Calculations on Ti5WV4 (space group P4/mmm) (at 4 GPa) with r²SCAN yield an a-axis length of 3.130 Å, a c of 15.21 Å, a mass density of 6.988 g/cm³, a mean nearest-neighbour (NN) spacing of 2.669 Å and a V-site bond length averaged over the 8 nearest neighbours of 2.680 Å.